Simulation summary

DFT-r2SCAN predicts that the recoil ejection of SiO from the surface of Si0.5Ge0.5(100)-(2×1), with one H on each dimer atom, then modified (added O: 3.3 per nm²) (kick along the outward normal to the group SiO as a whole with ligands that it shared with its neighbours, which has 3 Si-Ge and 1 O-Si bonds to the surface and whose Si lies 3.54 Å below the highest atom, 1.22 nm² cell at 0 K) has an average Si-Ge bond length to the surface before the kick of 2.37 Å, a d(O–Si) for the bond to the surface before the kick of 1.62 Å, a Si-O interatomic distance within the group, before the kick of 1.64 Å and a group Bader charge q_Bader before recoil of -0.43 e.